| Formula | System | Method | Remark | Fermi level, counted upwards from the conduction band minimum, at which the ion takes two electrons and parts into a neutral O vacancy and a distant ion (charge +1) [eV] |
|---|---|---|---|---|
| O-site F dopant in low-density a-InGaZnO₄ (5.53 g/cc) | O site with Ga–O = 1.87 Å and In–O = 2.11, 2.24, 2.42 Å before defect formation | DD-PBE0 | a learned potential made the glass; not checked against measurements; one site in one model; includes a lasting rearrangement of the glass | 0.07 |